crystal; space group; system; functional; energy relative to the unstrained cell [meV/atom]; mean in-plane stress, positive in tension [GPa]
In₂Cs₂Br₃F₃; R3m, rhombohedral; +3.6% equibiaxial strain in (0001); PET-OMat-S (machine-learned potential); 5.956; 0.805